Computed values

HfRe (Fd-3m, cubic) by r2SCAN → photon-energy span of the hyperbolic band 0.00 eV, chroma C* 5, L* 81, a* value -1, yellowness (b*) 5, minimum ħω_p over polarizations 6.95 eV
Mg2In (I41/amd, tetragonal) by r2SCAN → photon-energy span of the hyperbolic band 0.00 eV, chroma C* 1, L* 94, a* value 0.00, yellowness (b*) 0.00, minimum ħω_p over polarizations 5.58 eV